1. the reaction SiHF* → SiF* + H* on Rh(111): harmonic transition-state theory on r2SCAN+rVV10//rev-vdW-DF2 (remark: the same calculation in rev-vdW-DF2 missed its lab check on barriers; the saddle is mainly another motion than the bond's breaking; the slab's lower magnetic state isn't used) log₁₀ of the forward rate constant kf (s⁻¹) at 200 °C 12.3, log₁₀ of the forward rate constant kf (s⁻¹) at 300 °C 12.3, log₁₀ of the forward rate constant kf (s⁻¹) at 400 °C 12.3, log10 of the site-normalized backward rate constant in s⁻¹ at unit coverages, 300 °C 3.4
2. CH2CHC_ads → CHCHC_ads + H_ads on silicon-terminated Mo3Si(110): harmonic transition-state theory on rev-vdW-DF2 (remark: this method missed its lab check on barriers) log₁₀ of the forward rate constant kf (s⁻¹) at 200 °C 5.9, log₁₀ of the forward rate constant kf (s⁻¹) at 300 °C 7.1, log₁₀ of the forward rate constant kf (s⁻¹) at 400 °C 8.0, log10 of the site-normalized backward rate constant in s⁻¹ at unit coverages, 300 °C 7.6
3. nitrogen loss from adsorbed HCN (HCN* → CH* + N*) on the Hf/N-terminated HfN(100) slab: harmonic transition-state theory on r2SCAN+rVV10//rev-vdW-DF2 (remark: the same calculation in rev-vdW-DF2 missed its lab check on barriers; the program warned about an electronic state; a much lower path may exist) log₁₀ of the forward rate constant kf (s⁻¹) at 200 °C -13.7, log₁₀ of the forward rate constant kf (s⁻¹) at 300 °C -9.1, log₁₀ of the forward rate constant kf (s⁻¹) at 400 °C -5.9, log10 of the site-normalized backward rate constant in s⁻¹ at unit coverages, 300 °C 6.0, base-10 logarithm of the reactive sticking coefficient at 300 °C -6.7
4. decomposition OH* → H* + O* on the Si-terminated RhSi(011) slab (MnP prototype, axes b < a < c): harmonic transition-state theory on rev-vdW-DF2 (remark: this method missed its lab check on barriers) log₁₀ of the forward rate constant kf (s⁻¹) at 200 °C -1.9, log₁₀ of the forward rate constant kf (s⁻¹) at 300 °C 0.6, log₁₀ of the forward rate constant kf (s⁻¹) at 400 °C 2.4, log10 of the site-normalized backward rate constant in s⁻¹ at unit coverages, 300 °C 9.7